| crystal | space group | functional | average volume per atom [A^3/atom] |
|---|---|---|---|
| Ga6N2SbAs3 | P1 | PET-OMAD-S (machine-learned potential) | 19.0 |
| NaInO2 | R-3m | PET-OMAD-S (machine-learned potential) | 12.5 |
| InGe2 | C2/m | HISS | 21.0 |
| MgY2O4 | Cmce | DFT (r2SCAN) | 12.2 |